At the hybrid DFT (HSE06) level, K2ZrTe3 in P21/c, #14 shows a theoretical minimum direct band gap of 0.82 eV and a theoretical band gap including spin-orbit coupling of 0.68 eV.
At the derived from HSE06, and from the study of self-trapping (r²SCAN, with the carrier's self-interaction removed), with any spin-orbit correction level, Pb5Zr2Ti3O15 in Amm2 shows a theoretical self-trapped electron level above the VBM (any SOC correction included in the gap) of 2.09 eV.
According to r²SCAN+rVV10, IrAsSe in P213 has a crystal density of 10.89 g cm⁻³, an E_compound − E_competing phases of 8 meV/atom and an atomization energy per atom of 5.07 eV per atom. As measured, IrAsSe (pyrite type, Pa-3) has a density of 10.97 g/cm³ (298 K, X-ray density).
At the r²SCAN+rVV10 level, Ta2Mo in I4/mmm, #139 shows an elastic shear modulus of 61 GPa and an E-modulus of 167 GPa.
According to DFT (r2SCAN), FeIr in Pm-3m, #221 has a mean atomic volume of 13.4 Å^3/atom.
At the G0W0@r²SCAN level, Ba4Ti3O10 in Fmm2, #42 (start: r²SCAN) shows a minimum over k of Ec(k) − Ev(k) in r2SCAN-based G0W0 of 4.49 eV and an energy difference between the lowest direct and fundamental quasiparticle gaps (G₀W₀, r²SCAN starting point) of 0.33 eV.
At the DFT (r2SCAN) level, the (22-3) surface of Cu5Sn2S7 in C2, #5 (remark: on the first side of (22−3), with the saddle 0.84 eV below the gas) shows a kinetic barrier to dissociative adsorption of H2O gas with the r2SCAN meta-GGA of 0.00 eV.
At the r²SCAN+rVV10 level, Li2TlBi in Fm-3m shows a magnetic moment per atom of 0.00 μB per atom.